According to r²SCAN+rVV10, Au3In in Pm-3m has a D(E) averaged from about 0.2 eV below to about 0.2 eV above E_F of 0.295 states/eV per atom and a mean Fermi velocity ⟨v_F⟩ of 12.55 10⁵ m/s.
At the DFT (LDA) level, TiIn in P21/m shows a D(E) averaged from about 0.2 eV below to about 0.2 eV above E_F of 1.159 states/eV per atom.
At the rev-vdW-DF2 level, AlCoIrZr in F4̄3m shows a D(E) averaged from about 0.2 eV below to about 0.2 eV above E_F of 0.378 states/eV per atom, a mean Fermi velocity ⟨v_F⟩ of 3.700 10⁵ m/s, a spin polarization near the Fermi level of 62.25 % and a largest single-site spin moment (m_max) of 0.957 μ_B.
According to DFT-PBEsol, TaNbMn in Imma (on the lattice of TaVMn) has a D(E) averaged from about 0.2 eV below to about 0.2 eV above E_F of 1.128 states/eV per atom.
According to HSEsol, Al₄NiPtRh₂ in R3̄m has a D(E) averaged from about 0.2 eV below to about 0.2 eV above E_F of 0.442 states/eV per atom.
At the DFT (r2SCAN) level, InNiRuZr in F4̄3m shows a D(E) averaged from about 0.2 eV below to about 0.2 eV above E_F of 0.727 states/eV per atom, a mean Fermi velocity ⟨v_F⟩ of 3.654 10⁵ m/s, an unscreened plasma energy averaged over polarisation directions of 4.376 eV and a (ρλ)_avg over directions of 10.19 10⁻¹⁶ Ω m².
At the BEEF-vdW level, TaSnTiS₆ in P3m1 (remark: doubtful: it relaxed to a cell whose proportions differ from the given one's by over 8%) shows a D(E) averaged from about 0.2 eV below to about 0.2 eV above E_F of 0.337 states/eV per atom.
At the DFT (r2SCAN) level, AuMoZr₂ in Fm3̄m shows a D(E) averaged from about 0.2 eV below to about 0.2 eV above E_F of 0.765 states/eV per atom and a mean Fermi velocity ⟨v_F⟩ of 4.342 10⁵ m/s.